DFT results

Calculations on an O atom (bonded to 2 In, 1 Ga and 1 Zn; 2.86 Å from the defect) at an O vacancy holding one H (charge +1; as H on metal; the missing O was bonded to 2 In and 1 Ga; nearest metals Ga at 1.8 Å, In at 2.3 Å, In at 2.4 Å, Ga at 3.3 Å and Zn at 3.4 Å) in low-density amorphous InGaZnO4 (4.75 g/cm³) with HSE06 on r2SCAN geometries (remark: such values missed their lab check; a learned potential made the glass) yield a NQCC C_Q for ¹⁷O of 1.16 MHz.

Calculations on an O atom (bonded to 4 Zn at 1.91 to 2.34 Å) in amorphous indium gallium zinc oxide with an atomic ratio of In:Ga:Zn = 5:1:6 (pristine structure from quench run 1) with LAK on r2SCAN geometries (remark: such values missed their lab check; a learned potential made the glass) yield a NQCC C_Q for ¹⁷O of 4.21 MHz.

With HSE06 on r2SCAN geometries, we obtain for an O atom (bonded to 1 In and 2 Ga; 3.55 Å from the defect) at interstitial H (charge -1; as a hydroxyl; nearest metals Ga at 2.4 Å, Ga at 2.5 Å, In at 2.7 Å, In at 2.7 Å and Ga at 2.7 Å) in amorphous In-Ga oxide (In:Ga = 1:1) (remark: such values missed their lab check; a learned potential made the glass; metals trap two of the electrons, and in HSE06 such forms are almost never as stable as charge +1; includes a lasting rearrangement of the glass) a NQCC C_Q for ¹⁷O of 5.10 MHz.

Calculations on an O atom (bonded to 3 In; 3.09 Å from the defect) at an O vacancy (charge 0; the missing O was bonded to 4 In; nearest metals In at 1.6 Å, In at 1.8 Å, In at 2.2 Å, In at 2.5 Å and In at 3.6 Å) in amorphous In2O3 with r²SCAN (remark: such values missed their lab check; a learned potential made the glass) yield a NQCC C_Q for ¹⁷O of -2.36 MHz and an EFG tensor asymmetry of 0.82.